DFT results

## amorphous Si3N4 with 4.3 NH2 and 4.3 NH per nm², etch step (*N)2SiF2 + HF(g) → (*N)SiF3 + *NH (HF breaking the Si-N back bond, with a neighbouring group of the surface as the proton's relay; once the site has reacted with 1 HF), at the Si that starts bonded to F at 1.59, F at 1.61, N at 1.73 and N at 1.75 Å, whose 1.73 Å bond breaks, 1.16 nm² cell
HSE06-D3(BJ)//r2SCAN+rVV10 results
remark: not checked against measurements; one patch of a glass that a learned potential made; one site of one small amorphous model; other bonds change too; the surface is metastable, as it has a lower form
reaction energy (from the separated reactants to the product, at the best site found): -1.28 eV

## Hf (P63/mmc), dissolved Sn
optB86b-vdW on r2SCAN geometries results
remark: the same calculation in r2SCAN missed its lab check on differences between solutes
equilibrium activation energy of diffusion by vacancies, from its most stable site: 3.13 eV

## Zn atom dissolved interstitially in amorphous Ru72B28, largest interstitial voids as initial sites, relaxed, arithmetic mean over sites
DFT-r2SCAN results
remark: not checked against measurements; a learned potential made the glass
solution energy (against bulk Zn): 0.77 eV

## wurtzite zinc oxide, Ga_Zn–Va_O center, total spin moment of 0 μB in the +3 charge state and 1 μB in the +2 charge state, with a metastable structure in the +2 charge state
DD-r2SCAN results
remark: one charge is never the lowest (negative U); the pair isn't bound at some charges; such values missed their lab check
vertical photoionization energy (electron release from charge +2): 2.34 eV
vertical emission energy if radiative (hole capture at charge +2): 1.01 eV

## OH-terminated α-cristobalite SiO2(101) with 4.9 single Si-OH groups per nm², band of the O-H stretch of hydrogen-bonded OH bonded to Si (one mode per cell) at the reacting site before the step O-Ru(C5H5)* + H2O + H2O → O-Ru(OH)* + CpH + H2O (earlier: RuCp2 binds at O-H and loses Cp as CpH), cell covering 1.6 square nanometres
r2SCAN+rVV10 results
remark: such values missed their lab check in r2SCAN+rVV10; rough for a hydrogen-bonded group
anharmonic wavenumber (Morse estimate): 3307 cm-1

## MgO (Fm-3m), F on O's site next to Ti on Mg's site, in its lowest form at each charge
DD-r2SCAN results
remark: not checked against measurements
relaxation volume (charge +1, Fermi level at the valence band top): 5.6 Å³
relaxation volume (charge +1, Fermi level at the conduction band bottom): 15.9 Å³

## hafnia (Pca21, no. 29), In_Hf center, charge 0, spin 1/2, about C1 symmetry, nucleus: In with 7 O at 2.07 to 2.47 Å, part of the defect, 2.47 Å from the atom with the most spin
PBEsol on HSE06 geometries results
remark: a lower, rearranged state exists; the electron may be partly the host's own
quadrupole coupling eQVzz/h of ¹¹⁵In: -140 MHz
net spin on the atom (in its Voronoi cell): 0.002 electrons

## reaction HCl* + O* → OH* + Cl* on Al/Cu-terminated θ-CuAl2(101)
r2SCAN+rVV10//rev-vdW-DF2 results
remark: the same calculation in rev-vdW-DF2 missed its lab check
activation barrier from the separately adsorbed reactants: 0.03 eV